Relaxed structures from a DFT study of these cases:
- Au on Si's site with added H near the interface of HfO2/SiO2 on Si0.75Ge0.25(001) strained to Si
- Au on Si's site near the interface of HfO2/SiO2 on Si0.75Ge0.25(001) strained to Si

They can include metastable forms and reference structures, such as a clean host or a free molecule. Learned potentials proposed many of the starting structures, and made any amorphous part.

A periodic cell (AuGe22H5Hf33O130Si99, charge -3, net moment 1 μB), relaxed in r2SCAN:
290
Lattice="10.8885 0 0 0 10.8885 0 1.0626 -0.3853 38.1647" pbc="T T T"
O 2.833 2.764 0.051
O 8.305 8.13 0.1
Si 4.036 3.865 0.218
Si 9.466 9.271 0.196
Si 1.587 1.748 0.328
Si 1.991 7.061 0.293
Si 4.067 9.386 0.286
Si 7.195 6.983 0.402
Si 7.493 1.796 0.483
Si 9.135 3.564 0.486
Ge 2.82 0.054 1.541
Si 0.235 8.138 1.493
Si 8.502 0.044 1.634
Si 5.666 2.771 1.589
Si 3.055 5.503 1.636
Ge 5.583 8.178 1.639
Ge 8.293 5.385 1.727
Ge 0.062 2.75 1.767
Si 4.295 1.376 2.929
Ge 1.553 4.204 3.006
Si 9.804 6.784 2.957
Si 1.512 9.515 2.968
Ge 7.019 9.605 2.98
Si 6.902 4.076 3.121
Si 4.325 6.796 3.112
Si 9.759 1.282 3.173
Si 5.61 0.044 4.371
Ge 2.939 2.729 4.358
Si 8.328 2.7 4.42
Si 0.191 5.502 4.438
Ge 8.401 8.144 4.356
Si 2.901 8.192 4.371
Si 5.638 5.449 4.507
Si 0.251 10.832 4.471
Si 1.592 1.359 5.793
Si 6.971 1.358 5.768
Si 4.251 4.096 5.803
Si 9.709 4.085 5.768
Si 1.558 6.845 5.765
Si 7.031 6.799 5.814
Si 9.737 9.507 5.784
Si 4.279 9.552 5.757
Si 0.201 2.725 7.123
Si 5.647 8.178 7.128
Si 2.968 0.041 7.17
Ge 8.354 -0.016 7.153
Ge 5.61 2.709 7.166
Si 8.385 5.445 7.184
Ge 2.892 5.475 7.181
Ge 11.063 8.136 7.19
Si 9.767 1.36 8.51
Si 1.503 4.084 8.541
Si 4.325 6.828 8.537
Si 6.994 9.484 8.547
Si 4.285 1.363 8.609
Ge 6.993 4.095 8.589
Si 9.705 6.776 8.608
Ge 1.58 9.559 8.552
Si 5.701 -0.018 9.912
Si 11.05 -0.008 9.922
Si 2.924 2.813 9.896
Ge 8.366 2.622 9.956
Si 11.061 5.423 9.971
Si 5.579 5.454 9.955
Si 8.344 8.149 9.965
Ge 2.962 8.163 9.972
Si 1.571 1.387 11.147
Si 4.258 4.109 11.347
Si 9.662 4.087 11.32
Si 1.525 6.812 11.34
Si 6.974 6.779 11.319
Si 4.368 9.564 11.304
Si 6.996 1.255 11.369
Si 9.71 9.513 11.362
H 6.748 3.647 11.82
Ge 2.992 0.133 12.556
Ge 11.067 2.654 12.559
Au 5.758 2.784 12.745
Si 2.963 5.546 12.658
Si 11.099 8.183 12.719
Si 8.36 -0.039 12.76
Ge 8.323 5.457 12.789
Ge 5.686 8.18 12.757
Ge 1.608 4.063 13.878
Si 1.657 9.601 13.882
Si 9.752 1.328 14.072
Si 4.37 1.376 14.069
Si 9.765 6.842 14.114
Si 4.244 6.878 14.183
Si 6.999 4.119 14.317
Ge 7.054 9.544 14.333
Si 2.685 2.469 15.223
Si 10.984 5.202 15.249
Si 0.55 0.186 15.306
Si 3.278 8.754 15.347
Si 8.761 3.014 15.373
Si 5.051 10.418 15.384
Si 5.887 5.803 15.504
Si 8.268 7.874 15.636
O 1.555 1.398 15.756
O 9.948 4.064 15.892
O 7.006 6.904 15.989
H 0.89 5.831 16.332
O 3.083 3.291 16.585
O 8.264 2.177 16.709
O 11.219 10.26 16.736
H 5.311 -0.112 16.814
O 2.501 8.652 16.841
O 5.116 5.467 16.92
O 8.953 8.1 17.132
Si 1.309 9.37 17.692
O 6.506 3.566 18.034
Si 2.625 3.354 18.124
Si 7.883 2.72 18.173
O 10.082 5.904 18.159
O 1.099 3.944 18.275
Si 5.331 4.653 18.278
Si 9.829 7.495 18.352
O 11.255 8.255 18.412
O 9.234 3.476 18.72
O 2.733 1.881 18.763
O 3.854 4.196 18.81
Si 10.532 4.482 18.812
O 1.993 10.252 18.878
O 7.429 1.52 19.142
O 5.967 5.549 19.479
Si 2.124 0.745 19.719
O 9.024 7.69 19.787
O 0.628 1.286 20.09
O 6.711 10.029 20.102
Si 7.583 0.501 20.368
O 10.753 4.75 20.39
O 9.189 0.229 20.479
Si 6.398 5.156 20.985
O 2.969 0.572 21.08
Si 10.399 1.012 21.19
O 7.843 4.519 21.288
Si 9.225 7.952 21.372
Hf 6.026 8.766 21.434
O 5.298 4.124 21.619
O 6.384 6.632 21.688
O 10.401 8.913 21.709
O 7.196 1.116 21.802
O 3.28 5.722 21.863
O 10.015 2.39 22.036
Hf 9.755 4.44 21.99
O 4.164 8.203 22.054
O 7.88 8.536 22.191
O 2.844 3.129 22.333
O 9.354 6.559 22.259
O 1.562 7.661 22.309
Si 3.906 4.324 22.383
O 10.963 0.235 22.5
Si 3.026 7.157 22.536
O 5.465 10.209 22.71
Hf 3.168 1.075 23.015
O 11.301 4.766 23.328
Hf 0.702 9.216 23.264
O 2.58 9.93 23.434
Hf 7.595 6.609 23.485
O 5.038 1.941 23.609
Hf 6.639 0.799 23.672
O 1.506 1.783 23.871
O 6.467 4.997 23.998
Hf 10.402 1.514 24.105
O 3.883 4.534 24.053
O 8.855 4.855 24.127
O 8.4 1.992 24.16
O 3.351 7.177 24.211
O 5.887 7.594 24.201
Hf 4.44 9.173 24.238
Hf 1.869 3.738 24.381
O 11.459 7.811 24.802
Hf 10.447 6.003 24.883
O 8.723 7.452 24.941
O 10.604 10.577 24.898
O 3.703 0.359 25.133
O 6.178 10.126 25.053
Hf 7.484 3.588 25.168
Hf 5.04 5.929 25.152
O 10.961 3.048 25.442
O 1.379 5.476 25.643
O 6.556 1.663 25.68
Hf 4.47 2.27 25.68
O 5.585 4.036 26.135
O 2.647 3.016 26.178
Hf 2.145 7.324 26.159
O 3.689 8.796 26.155
O 6.678 6.304 26.494
O 3.757 6.044 26.682
O 8.545 9.791 26.679
O 9.78 6.005 26.764
Hf 6.736 -0.207 26.898
Hf 8.273 7.612 26.918
Hf 10.478 10.399 26.937
O 1.406 0.765 27.003
O 1.251 9.118 27.012
Hf 3.015 10.522 27.001
O 7.977 3.768 27.062
O 9.88 1.433 27.212
Hf 0.897 2.71 27.33
O 4.663 0.896 27.464
O 6.45 8.835 27.71
Hf 6.475 4.927 28.038
O 9.954 7.979 28.149
O 1.923 6.916 28.229
O 7.218 1.146 28.355
O 10.339 3.915 28.373
Hf 8.83 2.498 28.516
O 2.151 3.847 28.525
O 4.841 3.729 28.657
Hf 3.359 5.481 28.653
O 8.005 6.182 28.699
Hf 9.93 5.867 28.874
O 5.203 6.413 29.012
O 2.751 9.734 28.98
O 10.595 10.337 29.04
Hf 0.824 8.525 29.108
Hf 5.527 1.898 29.3
O 0.899 1.872 29.513
O 7.252 3.481 29.545
Hf 5.731 8.349 29.526
O 5.358 10.498 29.81
O 3.678 1.514 30.035
O 11.029 6.96 30.258
O 9.243 1.888 30.423
Hf 2.328 2.99 30.356
O 7.352 8.227 30.507
O 2.898 5.145 30.558
Hf 3.55 10.365 30.648
Hf 10.869 0.5 30.726
O 9.495 4.669 30.901
O 4.359 8.478 31.035
O 0.935 9.371 31.031
O 5.81 2.504 31.373
Hf 7.884 3.244 31.519
O 1.917 0.863 31.76
O 1.022 3.703 31.806
Si 10.537 4.511 32.112
Si 7.68 8.418 32.073
O 3.468 3.384 32.231
O 7.039 4.931 32.215
O 9.144 7.866 32.342
Hf 11.139 7.881 32.27
O 9.847 0.09 32.42
O 2.356 7.221 32.418
O 7.422 9.962 32.457
Hf 2.476 5.191 32.606
Si 4.805 2.604 32.655
O 7.775 1.715 32.773
O 11.196 5.826 32.77
O 6.476 7.596 32.893
O 3.186 9.842 32.859
O 4.235 1.124 33.04
Si 8.374 0.254 33.061
Si 2.724 0.48 33.139
O 4.699 5.952 33.091
Hf 4.023 7.959 33.097
O 9.736 3.588 33.219
Si 6.347 5.944 33.229
O 5.417 3.32 33.99
O 11.167 8.725 34.072
O 1.899 0.781 34.459
O 2.418 5.192 34.571
O 7.165 5.843 34.639
O 8.235 0.066 34.684
Si 9.956 3.435 34.875
O 3.393 7.61 34.962
O 11.485 2.885 35.205
O 8.764 2.503 35.408
O 9.612 4.913 35.418
O 9.235 7.467 35.376
O 3.463 2.544 35.466
Si 5.09 2.799 35.519
Si 10.734 8.138 35.505
Si 1.933 1.96 35.582
Si 8.462 6.061 35.607
Si 2.419 6.446 35.59
Si 7.782 1.234 35.705
O 6.17 1.564 35.652
O 11.796 6.973 35.857
O 5.425 3.793 36.768
O 10.794 9.207 36.756
O 1.841 1.265 37.038
O 2.824 5.868 37.055
O 7.841 5.988 37.102
O 8.111 0.756 37.199
H 5.784 9.569 37.24
H 10.694 3.603 37.327
O 4.02 7.9 37.959

A periodic cell (AuGe22H5Hf33O130Si99, charge +1, net moment 1 μB), relaxed in r2SCAN:
290
Lattice="10.8885 0 0 0 10.8885 0 1.0626 -0.3853 38.1647" pbc="T T T"
O 2.806 2.777 0.094
O 8.277 8.144 0.143
Si 4.015 3.871 0.199
Si 9.446 9.275 0.177
Si 1.559 1.756 0.307
Si 1.966 7.056 0.269
Si 4.038 9.396 0.258
Si 7.176 6.981 0.379
Si 7.47 1.803 0.461
Si 9.111 3.575 0.464
Ge 2.791 0.061 1.532
Si 0.211 8.139 1.482
Si 8.481 0.056 1.621
Si 5.641 2.779 1.583
Si 3.034 5.509 1.628
Ge 5.554 8.184 1.618
Ge 8.269 5.387 1.726
Ge 10.916 2.757 1.758
Si 4.253 1.391 2.909
Si 9.772 6.795 2.935
Si 1.477 9.525 2.949
Ge 6.984 9.619 2.946
Ge 1.518 4.217 2.975
Si 6.869 4.088 3.111
Si 4.295 6.81 3.092
Si 9.725 1.296 3.162
Si 5.575 0.061 4.349
Ge 8.364 8.161 4.34
Ge 2.883 2.736 4.354
Si 8.295 2.714 4.41
Si 0.154 5.508 4.422
Si 2.867 8.204 4.351
Si 5.604 5.466 4.496
Si 0.213 10.84 4.458
Si 6.938 1.366 5.743
Si 1.52 6.857 5.733
Si 4.238 9.575 5.719
Si 1.528 1.367 5.795
Si 4.213 4.103 5.77
Si 9.674 4.099 5.75
Si 6.998 6.82 5.796
Si 9.7 9.519 5.768
Si 2.918 0.041 7.15
Ge 8.311 -0.001 7.149
Ge 5.573 2.718 7.14
Si 11.005 2.725 7.142
Ge 2.849 5.476 7.149
Si 5.613 8.223 7.095
Si 8.368 5.47 7.164
Ge 11.026 8.145 7.176
Si 1.447 4.096 8.502
Ge 6.959 4.118 8.533
Si 4.26 6.887 8.455
Si 6.969 9.495 8.537
Ge 1.521 9.576 8.536
Si 4.252 1.359 8.563
Si 9.659 1.373 8.56
Si 9.68 6.792 8.601
Si 2.853 2.781 9.822
Si 5.607 5.585 9.832
Si 5.623 -0.04 9.903
Si 11 0.01 9.937
Ge 8.231 2.677 10.039
Si 11.028 5.415 9.961
Ge 2.897 8.154 9.953
Si 8.328 8.174 9.963
Si 1.541 1.386 11.149
Si 4.16 4.284 11.078
Si 9.645 4.083 11.321
Si 1.504 6.78 11.333
Si 6.964 6.809 11.309
Si 4.329 9.506 11.283
Si 6.918 1.155 11.424
Si 9.69 9.518 11.374
H 5.169 3.376 11.729
Ge 2.939 0.064 12.526
Ge 11.05 2.651 12.578
Si 2.985 5.532 12.687
Si 11.066 8.137 12.736
Ge 8.309 5.456 12.759
Ge 5.68 8.185 12.771
Si 8.353 -0.046 12.854
Au 6.074 2.508 13.223
Ge 1.616 4.051 13.864
Si 1.645 9.538 13.882
Si 4.351 1.159 14.084
Si 9.781 1.33 14.115
Si 9.744 6.793 14.143
Si 4.265 6.859 14.185
Si 7.141 4.204 14.444
Ge 7.059 9.502 14.374
Si 2.728 2.485 15.216
Si 0.587 0.151 15.311
Si 11.047 5.208 15.294
Si 3.248 8.681 15.37
Si 8.866 3.018 15.472
Si 5.042 10.301 15.467
Si 5.885 5.827 15.566
O 1.663 1.331 15.669
Si 8.279 7.856 15.693
O 10.092 4.023 15.95
O 6.978 6.943 16.041
H 0.971 5.893 16.323
O 3.093 3.289 16.572
O 11.253 10.249 16.731
O 8.318 2.171 16.756
O 2.468 8.576 16.833
H 5.282 -0.139 16.867
O 5.091 5.451 16.931
O 8.977 8.108 17.15
Si 1.316 9.343 17.714
O 6.543 3.589 17.987
Si 2.632 3.352 18.132
O 10.096 5.913 18.146
Si 7.907 2.737 18.221
O 1.122 3.973 18.264
Si 5.351 4.642 18.302
Si 9.833 7.495 18.4
O 11.255 8.259 18.439
O 2.71 1.861 18.716
O 9.263 3.496 18.731
O 3.879 4.159 18.809
Si 10.558 4.504 18.839
O 2.04 10.236 18.845
O 7.425 1.555 19.182
O 5.982 5.553 19.475
Si 2.111 0.734 19.693
O 9.022 7.707 19.809
O 0.604 1.243 20.04
O 6.685 10.077 20.146
Si 7.55 0.549 20.432
O 10.78 4.785 20.402
O 9.151 0.267 20.565
O 2.972 0.568 21.04
Si 6.41 5.18 20.995
Si 10.415 1.026 21.203
O 7.855 4.526 21.257
Si 9.215 7.984 21.403
Hf 6.015 8.804 21.481
O 5.305 4.145 21.611
O 6.403 6.659 21.68
O 10.387 8.953 21.733
O 7.116 1.192 21.837
O 3.272 5.747 21.822
O 10.059 2.417 22.039
Hf 9.746 4.464 21.995
O 4.164 8.223 22.035
O 7.875 8.571 22.221
O 2.869 3.131 22.328
O 9.345 6.58 22.261
O 1.565 7.689 22.303
Si 3.904 4.355 22.358
O 11.054 0.274 22.49
Si 3.029 7.177 22.525
O 5.402 10.275 22.744
Hf 3.17 1.027 22.959
O 11.31 4.809 23.311
Hf 0.709 9.225 23.279
O 2.597 9.947 23.447
Hf 7.596 6.633 23.503
Hf 6.595 0.838 23.716
O 4.922 1.954 23.753
O 1.604 1.804 23.893
O 3.85 4.592 24.014
O 6.483 5.004 23.981
Hf 10.447 1.53 24.109
O 8.875 4.856 24.112
O 8.424 1.979 24.169
O 3.358 7.2 24.202
O 5.891 7.611 24.202
Hf 1.859 3.818 24.338
Hf 4.447 9.184 24.289
O 11.475 7.819 24.814
Hf 10.441 6.025 24.896
O 10.641 10.593 24.886
O 8.742 7.448 24.954
Hf 5.049 5.917 25.142
O 6.226 10.134 25.061
O 3.724 0.331 25.214
Hf 7.518 3.6 25.171
O 11.008 3.063 25.414
O 1.388 5.47 25.632
O 6.596 1.66 25.717
Hf 4.554 2.195 25.886
O 2.726 2.999 26.061
O 5.599 4.004 26.088
Hf 2.163 7.308 26.166
O 3.721 8.764 26.189
O 6.706 6.262 26.481
O 3.767 6.015 26.666
O 8.607 9.758 26.684
O 9.795 5.981 26.768
Hf 6.824 -0.26 26.925
Hf 8.301 7.576 26.945
Hf 10.525 10.412 26.939
O 1.457 0.765 27.003
O 1.282 9.108 27.023
O 8.002 3.746 27.066
Hf 3.022 10.466 27.057
O 9.925 1.443 27.188
Hf 0.937 2.703 27.309
O 4.694 0.877 27.512
O 6.5 8.797 27.717
Hf 6.51 4.902 28.045
O 1.945 6.89 28.227
O 9.974 7.929 28.181
O 7.268 1.115 28.358
O 10.391 3.898 28.362
Hf 8.877 2.482 28.531
O 2.238 3.775 28.476
O 4.901 3.649 28.6
Hf 3.377 5.455 28.643
O 8.023 6.156 28.706
Hf 9.954 5.839 28.904
O 5.221 6.369 29.006
O 2.767 9.706 29.018
O 10.618 10.32 29.026
Hf 0.833 8.498 29.128
Hf 5.594 1.866 29.353
O 0.917 1.85 29.502
Hf 5.759 8.308 29.54
O 7.291 3.452 29.557
O 5.403 10.462 29.812
O 3.725 1.491 30.054
O 11.066 6.923 30.273
O 9.271 1.868 30.433
Hf 2.349 2.95 30.35
O 2.9 5.098 30.534
O 7.375 8.183 30.52
Hf 10.89 0.474 30.734
Hf 3.601 10.346 30.668
O 9.523 4.653 30.889
O 4.393 8.45 31.044
O 0.913 9.348 31.039
O 5.842 2.487 31.392
Hf 7.918 3.226 31.54
O 1.938 0.843 31.754
O 1.042 3.675 31.802
Si 10.563 4.49 32.103
Si 7.696 8.388 32.087
O 3.486 3.363 32.225
O 7.059 4.912 32.219
Hf 11.148 7.852 32.279
O 9.868 0.073 32.429
O 2.375 7.199 32.413
O 9.156 7.828 32.366
O 7.444 9.937 32.457
Hf 2.497 5.17 32.597
Si 4.818 2.585 32.659
O 7.794 1.693 32.789
O 11.217 5.798 32.778
O 6.483 7.575 32.904
O 3.204 9.823 32.856
Si 8.393 0.228 33.063
Si 2.737 0.46 33.138
O 4.249 1.107 33.052
O 4.704 5.926 33.086
Hf 4.039 7.936 33.101
O 9.739 3.571 33.204
Si 6.353 5.922 33.226
O 5.422 3.311 33.994
O 11.186 8.704 34.081
O 1.905 0.765 34.455
O 2.414 5.167 34.569
O 7.161 5.819 34.646
O 8.242 0.042 34.691
Si 9.953 3.418 34.857
O 3.399 7.585 34.971
O 11.48 2.873 35.208
O 8.767 2.49 35.415
O 9.614 4.894 35.415
O 9.239 7.452 35.397
O 3.463 2.528 35.487
Si 5.088 2.785 35.51
Si 10.74 8.118 35.5
Si 1.928 1.952 35.563
Si 8.466 6.042 35.59
Si 2.417 6.424 35.576
Si 7.779 1.222 35.687
O 6.168 1.555 35.664
O 11.803 6.962 35.889
O 5.413 3.783 36.77
O 10.783 9.198 36.756
O 1.821 1.265 37.035
O 2.824 5.843 37.054
O 7.846 5.968 37.099
O 8.093 0.749 37.198
H 5.752 9.586 37.219
H 10.693 3.642 37.326
O 3.984 7.912 37.969

A periodic cell (AuGe22H5Hf33O130Si99), relaxed in r2SCAN:
290
Lattice="10.8885 0 0 0 10.8885 0 1.0626 -0.3853 38.1647" pbc="T T T"
O 2.857 2.771 0.072
O 8.324 8.138 0.122
Si 4.06 3.872 0.211
Si 9.487 9.276 0.191
Si 1.608 1.755 0.322
Si 2.013 7.065 0.284
Si 4.087 9.394 0.268
Si 7.217 6.984 0.396
Si 7.518 1.806 0.473
Si 9.161 3.577 0.475
Ge 2.846 0.062 1.531
Si 0.259 8.147 1.485
Si 8.53 0.058 1.625
Si 5.693 2.782 1.586
Si 3.083 5.513 1.628
Ge 5.603 8.187 1.623
Ge 8.319 5.393 1.725
Ge 0.082 2.761 1.76
Si 4.314 1.39 2.92
Si 9.827 6.798 2.946
Ge 1.573 4.219 2.988
Si 1.537 9.525 2.955
Ge 7.035 9.623 2.957
Si 6.932 4.086 3.117
Si 4.35 6.809 3.099
Si 9.783 1.296 3.166
Ge 2.948 2.743 4.347
Ge 8.422 8.168 4.332
Si 5.634 0.062 4.356
Si 8.366 2.719 4.418
Si 0.219 5.519 4.424
Si 2.926 8.204 4.357
Si 0.278 -0.044 4.457
Si 5.663 5.461 4.492
Si 7.001 1.374 5.749
Si 4.298 9.571 5.734
Si 1.605 1.371 5.788
Si 4.27 4.11 5.78
Si 9.758 4.103 5.766
Si 7.061 6.817 5.781
Si 1.583 6.861 5.751
Si 9.764 9.522 5.764
Ge 8.39 0.011 7.137
Si 0.235 2.741 7.149
Ge 5.627 2.72 7.138
Si 5.67 8.192 7.088
Si 2.978 0.046 7.155
Ge 2.916 5.486 7.168
Si 8.434 5.483 7.151
Ge 11.087 8.154 7.177
Si 9.771 1.384 8.53
Ge 7.008 4.147 8.512
Si 4.323 6.88 8.499
Si 7.046 9.47 8.487
Ge 1.577 9.585 8.548
Si 4.312 1.363 8.575
Si 1.567 4.096 8.561
Si 9.748 6.791 8.6
Si 5.703 -0.081 9.838
Si 11.087 0.046 9.949
Ge 8.352 2.724 9.938
Si 3.014 2.814 9.928
Si 5.663 5.559 9.886
Si 8.39 8.189 9.942
Si 11.097 5.423 9.967
Ge 2.965 8.185 9.971
Si 7.002 1.245 11.241
Si 1.633 1.413 11.195
Si 9.685 4.112 11.323
Si 4.416 4.207 11.278
Si 1.563 6.797 11.333
Si 7.013 6.85 11.297
Si 4.377 9.568 11.312
Si 9.704 9.577 11.349
H 5.286 1.532 11.671
Ge 3.031 0.129 12.621
Ge 11.064 2.655 12.563
Si 3.018 5.499 12.71
Ge 8.319 5.485 12.74
Si 11.095 8.194 12.72
Si 8.279 -0.002 12.837
Au 5.686 2.714 12.806
Ge 5.678 8.179 12.762
Ge 1.596 4.046 13.899
Si 1.65 9.596 13.899
Si 9.745 1.331 14.076
Si 9.748 6.856 14.098
Si 6.941 4.152 14.203
Si 4.23 6.887 14.196
Si 4.371 1.276 14.274
Ge 6.995 9.517 14.379
Si 10.94 5.208 15.238
Si 0.521 0.17 15.322
Si 2.642 2.464 15.289
Si 8.688 2.996 15.336
Si 3.215 8.702 15.395
Si 5.851 5.792 15.502
Si 5.007 10.31 15.54
Si 8.257 7.855 15.655
O 1.496 1.4 15.788
O 9.824 4.108 15.8
O 7.035 6.823 15.96
H 0.805 5.814 16.357
O 3.028 3.322 16.614
O 8.162 2.216 16.675
O 11.166 10.217 16.717
O 5.096 5.438 16.906
O 2.412 8.569 16.854
H 5.305 10.618 16.969
O 8.906 8.109 17.147
Si 1.248 9.343 17.703
O 6.447 3.556 18.071
Si 7.837 2.728 18.175
Si 2.57 3.394 18.159
O 10.013 5.921 18.17
O 1.044 3.983 18.271
Si 5.292 4.665 18.301
Si 9.764 7.508 18.393
O 11.19 8.267 18.453
O 9.2 3.483 18.675
O 2.672 1.915 18.778
O 3.805 4.236 18.825
Si 10.477 4.503 18.828
O 1.969 10.269 18.82
O 7.437 1.502 19.127
O 5.935 5.586 19.471
Si 2.052 0.748 19.688
O 8.963 7.728 19.816
O 11.432 1.251 20.047
O 6.646 10.071 20.146
Si 7.51 0.547 20.415
O 10.7 4.757 20.399
O 9.103 0.25 20.613
O 2.905 0.552 21.043
Si 6.371 5.185 20.98
Si 10.372 1.021 21.218
O 7.813 4.524 21.252
Si 9.172 7.985 21.407
Hf 5.983 8.794 21.472
O 5.268 4.148 21.602
O 6.369 6.655 21.689
O 7.048 1.215 21.805
O 3.233 5.747 21.827
O 10.346 8.946 21.756
Hf 9.696 4.455 22.002
O 10.02 2.41 22.06
O 4.135 8.219 22.053
O 7.834 8.571 22.234
O 2.834 3.129 22.326
O 9.302 6.576 22.262
O 1.534 7.689 22.312
Si 3.87 4.353 22.353
O 11.029 0.271 22.5
Si 2.996 7.174 22.534
O 5.374 10.268 22.737
Hf 3.131 1.02 22.949
O 11.275 4.805 23.313
Hf 0.677 9.224 23.288
Hf 7.562 6.629 23.509
O 2.569 9.943 23.455
Hf 6.562 0.841 23.692
O 4.885 1.947 23.745
O 1.575 1.802 23.898
O 3.822 4.587 24.012
O 6.452 4.995 23.983
Hf 10.419 1.528 24.119
O 8.843 4.855 24.121
O 8.393 1.972 24.164
O 3.327 7.193 24.21
O 5.86 7.603 24.217
Hf 1.829 3.816 24.335
Hf 4.423 9.181 24.288
O 11.447 7.817 24.823
Hf 10.414 6.024 24.897
O 10.619 10.59 24.895
O 8.716 7.446 24.957
O 6.206 10.136 25.05
Hf 5.021 5.908 25.147
O 3.701 0.324 25.219
Hf 7.486 3.594 25.174
O 10.983 3.06 25.42
O 1.363 5.468 25.631
O 6.565 1.659 25.705
Hf 4.526 2.186 25.879
O 2.701 2.998 26.061
O 5.571 3.998 26.095
Hf 2.14 7.305 26.17
O 3.7 8.76 26.191
O 6.687 6.256 26.484
O 3.743 6.01 26.67
O 8.587 9.758 26.685
O 9.775 5.982 26.772
Hf 6.803 -0.258 26.914
Hf 8.282 7.574 26.948
Hf 10.506 10.406 26.948
O 1.44 0.762 27.008
O 1.265 9.106 27.029
O 7.981 3.743 27.066
Hf 3.005 10.461 27.063
O 9.91 1.439 27.191
Hf 0.925 2.701 27.315
O 4.677 0.877 27.511
O 6.478 8.801 27.713
Hf 6.495 4.901 28.052
O 1.929 6.89 28.232
O 9.958 7.932 28.182
O 7.252 1.118 28.348
O 10.376 3.898 28.36
Hf 8.862 2.48 28.534
O 2.226 3.778 28.478
O 4.889 3.655 28.617
Hf 3.364 5.458 28.652
O 8.008 6.157 28.71
Hf 9.941 5.839 28.909
O 5.21 6.374 29.006
O 2.756 9.706 29.024
O 10.605 10.321 29.033
Hf 0.819 8.498 29.135
Hf 5.584 1.865 29.359
O 0.912 1.852 29.505
Hf 5.752 8.313 29.545
O 7.285 3.454 29.561
O 5.396 10.468 29.816
O 3.716 1.49 30.053
O 11.055 6.922 30.273
O 9.264 1.866 30.43
Hf 2.345 2.954 30.356
O 2.892 5.098 30.539
O 7.371 8.19 30.521
Hf 10.887 0.476 30.741
Hf 3.593 10.346 30.675
O 9.525 4.651 30.891
O 4.389 8.453 31.043
O 0.908 9.346 31.043
O 5.839 2.487 31.392
Hf 7.916 3.227 31.549
O 1.935 0.841 31.758
O 1.042 3.671 31.808
Si 10.563 4.487 32.109
Si 7.698 8.39 32.09
O 3.49 3.364 32.227
O 7.061 4.915 32.223
Hf 11.151 7.851 32.293
O 9.868 0.078 32.432
O 2.379 7.195 32.414
O 9.158 7.83 32.359
O 7.447 9.938 32.461
Hf 2.499 5.167 32.613
Si 4.821 2.584 32.666
O 7.792 1.691 32.785
O 11.22 5.796 32.778
O 6.486 7.576 32.906
O 3.2 9.821 32.855
O 4.251 1.101 33.04
Si 8.394 0.23 33.072
Si 2.737 0.459 33.145
O 4.712 5.927 33.094
Hf 4.042 7.934 33.111
O 9.742 3.569 33.207
Si 6.362 5.923 33.238
O 5.435 3.304 33.995
O 11.191 8.707 34.083
O 1.915 0.766 34.464
O 2.425 5.173 34.576
O 8.248 0.045 34.696
O 7.175 5.824 34.651
Si 9.967 3.419 34.867
O 3.403 7.59 34.969
O 11.496 2.871 35.203
O 8.777 2.489 35.409
O 9.628 4.898 35.41
O 9.251 7.456 35.389
O 3.479 2.533 35.474
Si 5.106 2.786 35.522
Si 10.75 8.124 35.513
Si 1.947 1.952 35.579
Si 8.48 6.046 35.605
Si 2.428 6.427 35.593
Si 7.795 1.221 35.704
O 6.183 1.552 35.665
O 11.81 6.958 35.879
O 5.443 3.789 36.767
O 10.813 9.204 36.758
O 1.856 1.266 37.044
O 2.844 5.856 37.062
O 7.87 5.973 37.109
O 8.126 0.753 37.206
H 5.805 9.58 37.227
H 10.729 3.634 37.327
O 4.037 7.909 37.958
